Computed values

Compound & Space group & System & Method & low-frequency dielectric constant & experiment \\
\hline
rock salt silver(I) chloride & - & -3% equibiaxial strain in (110) & DFT (PBEsol) & 13.0 & unstrained AgCl (Fm-3m): static permittivity 11.14 (low frequency (e.g. 60 Hz or 1 kHz)) \\
Mg2SSe & P-4m2 & +0.5% uniaxial strain along [110] & DFT (PBEsol) & 7.0 & - \\